{"formula": "Ir", "sg": "Fm-3m", "case": "Al on Ir's site at the intrinsic stacking fault on (111)", "xc": "r2SCAN", "remark": "not checked against measurements", "E_seg at the site nearest the fault plane, negative for binding [eV]": -0.316}
{"formula": "diamond cubic Si", "sg": "Fd-3m", "case": "interstitial Y, charge 0, spin 3/2, about Td symmetry, nucleus: Y with 10 Si at 2.56 to 2.84 Å, part of the defect and with the most spin", "xc": "PBEsol on HSE06 geometries", "remark": "hardly checked against measurements for such a metal; the ground state is unsure; probably depends on the cell's size; the orbital term is left out, and may be large; the isotropic part lacks core polarization", "isotropic part of the ⁸⁹Y hyperfine tensor [MHz]": 0.30, "⁸⁹Y dipolar hyperfine coupling constant T (A∥ = A_iso + 2T) [MHz]": 0.00}